Simulation summary

Pd<sub>3</sub>FeHfSc<sub>3</sub>Sb<sub>4</sub> (R3m) / r²SCAN+rVV10 / E<sub>f</sub>: -0.92 eV per atom
P2SI4 (Fdd2) / diffusion Monte Carlo on cohesion (with LDA's fixed nodes) / diffusion Monte Carlo cohesive energy: 2.19 eV per atom
Sn2MoO4 (P42/m) / r²SCAN+rVV10 / E<sub>f</sub>: -1.72 eV per atom
GaRu<sub>8</sub>CrTi<sub>3</sub>Ge<sub>3</sub> (Pm-3m) / r²SCAN / magnetic moment: 0.00 μB/atom
Pb<sub>3</sub>NbZr<sub>8</sub>C<sub>6</sub> (P6<sub>3</sub>/mcm) / r²SCAN / volume per atom: 16.5 Å3/atom
NH<sub>4</sub>Mo<sub>2</sub>F<sub>13</sub> (P1) / HSE / theoretical bandgap energy: 4.89 eV
MgCu<sub>6</sub>O<sub>8</sub> (Fm-3m) / r²SCAN / bulk modulus B<sub>0</sub>: 148 GPa
V<sub>2</sub>NdBaO<sub>6</sub> (P4/mmm), double counting: following, bands: r2scan, kelvin: 600 / r²SCAN+DMFT at 600 K (remark: 4f levels left out) / magnetic-ion share of the DMFT DOS at the gap edge where that share is smaller (0 if gapless or if a wide band sets the gap): 0.00 %
MoMn<sub>3</sub>O<sub>6</sub> (R-3) / r²SCAN / E<sub>f</sub>: -2.02 eV per atom
Pt<sub>3</sub>Co (Pm-3m) / r²SCAN / density: 18.44 g/cc / energy relative to the most stable decomposition products: -3 meV/atom / atomisation energy per atom: 5.58 eV per atom / density of states at the Fermi energy: 0.79 per eV per atom
FeRe<sub>2</sub>B (P6<sub>3</sub>/mmc) / r²SCAN / shear modulus of elasticity: 94 GPa / elastic modulus: 250 GPa
MoCoSrN<sub>3</sub> (C2/m) / r²SCAN / maximum local moment m<sub>max</sub>: 2.14 μB / spontaneous magnetization: 0.00 T / ferromagnetic stabilization energy relative to the lowest competing magnetic order: -79.5 meV per magnetic atom
NiNb (R-3m), non-spin-polarized / r²SCAN / volume per atom: 14.0 Å3/atom
Ti<sub>2</sub>Zn<sub>2</sub>O<sub>5</sub> (Pm) / r²SCAN+U / E<sub>f</sub>: -2.54 eV per atom
MoBiS<sub>3</sub> (P2<sub>1</sub>/c) / r²SCAN+rVV10 / density: 6.56 g/cc / energy relative to the most stable decomposition products: 124 meV/atom / atomisation energy per atom: 4.18 eV per atom
HoOBr (P4/nmm) / HSE (remark: 4f levels left out) / theoretical E<sub>g</sub> (direct): 5.59 eV
RuZnCu<sub>2</sub>O<sub>4</sub> (C2/m) / r²SCAN / density: 6.33 g/cc / atomisation energy per atom: 4.36 eV per atom
hcp iron monohydride (P6<sub>3</sub>/mmc) / r²SCAN / magnetic moment: 1.28 μB/atom [experiment: FeH (ε' (double hcp), P63/mmc): saturation moment per atom = 1.1 μB (0 K, approximate, x about 1)]
CoFe<sub>4</sub>Nb<sub>2</sub>Zr (R3m) / r²SCAN / density: 8.08 g/cc / energy relative to the most stable decomposition products: 80 meV/atom / atomisation energy per atom: 5.30 eV per atom / density of states at the Fermi energy: 0.84 per eV per atom
Zr6N7 (Cmcm), (013) surface / r²SCAN / E<sub>surf</sub>: 1.77 J/m2
YCoCH (P4<sub>2</sub>/mmc) / r²SCAN / magnetic moment: 0.00 μB/atom
Zn<sub>2</sub>Fe<sub>4</sub>Ba<sub>3</sub>As<sub>4</sub>P<sub>2</sub> (I4mm) / r²SCAN / magnetic moment: 0.00 μB/atom
MgScCF (P6<sub>3</sub>mc) / r²SCAN / bulk modulus B<sub>0</sub>: 102 GPa
MgZrN2 (R-3m) / r²SCAN+rVV10 / density: 5.23 g/cc / energy relative to the most stable decomposition products: 11 meV/atom / atomisation energy per atom: 6.01 eV per atom